compound & space group & theory & result \\
\hline
LaPdGa11 & C2/m & r2SCAN & d_NN(Ga–Ga) 2.59 angstrom; shortest Pd–Ga distance 2.59 angstrom; shortest La–Ga distance 3.33 angstrom \\
AgAl & P-6m2 & r2SCAN & shortest Ag–Al distance 2.78 angstrom \\
RhIr5B4 & C2/m & r2SCAN & shortest Ir–B distance 2.05 angstrom; shortest Rh–B distance 2.23 angstrom \\
NaIrF6 & R-3 & r2SCAN & shortest Ir–F distance 1.89 angstrom; shortest Na–F distance 2.28 angstrom \\